Calculated properties

The reaction [C4H9S]* + MoO2Br2 → Br* + [C4H9S]MoO2Br* at a full inhibitor layer of butanethiol (bound by BuSH → C4H9S* + ½ H2; 6.1 per nm²), less one molecule per cell, on bare W(110) surface (1.48 nm² supercell) was studied in rev-vdW-DF2//r2SCAN+rVV10 (remark: not checked against measurements; the reference layer relaxed to a lower form), where its ΔE_rxn (separated reactants → adsorbed products) equals -3.31 eV and its ΔE_rxn (separated reactants → separated products) equals 0.61 eV.
The reaction C5H9O2* + H2O → tBuCOOH + OH* at a full inhibitor layer of pivalic acid (bound by tBuCOOH + OH* → C5H9O2* + H2O; 3.3 per nm²) on amorphous HfO2 with 6.7 OH/nm² (surface cell area 1.19 nm², p = 10 Pa) was studied in transition-state theory on optB88-vdW//r2SCAN+rVV10 (remark: r2SCAN+rVV10 missed its lab check on layers' densities and losses; one patch of a glass that a learned potential made), where its Arrhenius activation energy for desorption of the gaseous product at 250 °C equals 1.00 eV and its log10(k_des/s⁻¹) of the gaseous product at 250 °C equals 9.2.